DFT results

r2SCAN+rVV10 run on single adatom of Fe at a step of type A (square microfacet) on Pt(111) (remark: this method missed its lab check on barriers; the slab's magnetism may be an artefact) finished: diffusion barrier for hops on the terrace above the step = 0.202 eV, energy barrier for hops parallel to the step, at its lower edge = 0.792 eV, downhill hopping barrier across the step, from the upper edge = 0.591 eV, ΔEES for the hopping mechanism, ETS(descent) − ETS(terrace) = 0.347 eV, Ea for step descent by exchange (initial state at the upper step edge) = 0.343 eV, saddle-point energy for step descent by exchange relative to the terrace-diffusion saddle point = 0.099 eV